Computed values

Compound; Case; Functional; Remark; Isotropic hyperfine coupling a_iso(¹H) [MHz]; Smallest-magnitude principal value of the ¹H hyperfine tensor [MHz]; ¹H A-tensor principal value (middle by absolute value) [MHz]; Largest-magnitude principal value of the ¹H hyperfine tensor [MHz]
low-density amorphous structure of InGaZnO4 at 5.53 grams per cubic centimetre; "H atom (neighbours Ga at 1.65 Å (which has 3 O), Zn at 1.75 Å (3 O); nearest O at 2.69 and 2.75 Å; H at 2.27 Å) at an O vacancy holding two H (charge +1; as two H on metals; the missing O was bonded to 2 In, 1 Ga and 1 Zn; nearest metals Ga at 1.7 Å, Zn at 2.0 Å, In at 2.6 Å, In at 2.9 Å and Ga at 3.1 Å)"; HSE06 on r2SCAN geometries; "a learned potential made the glass; the structure isn't a minimum in HSE06; this form is never the stable one in HSE06"; 36.3; 31.5; 32.6; 44.8
amorphous In-Ga-Zn oxide (In:Ga:Zn = 5:1:6); "H atom (neighbours In at 1.80 Å (which has 4 O), In at 2.22 Å (5 O); nearest O at 2.63 and 2.67 Å) at an O vacancy holding one H (charge 0; as H on metal; the missing O was bonded to 3 In and 1 Ga; nearest metals In at 2.2 Å, Ga at 2.5 Å, In at 2.7 Å, In at 2.9 Å and Zn at 3.4 Å)"; LAK on r2SCAN geometries; "not checked against measurements; a learned potential made the glass; it may ionize in a larger cell; this form is never the stable one in HSE06"; 8.1; 7.5; 7.7; 9.2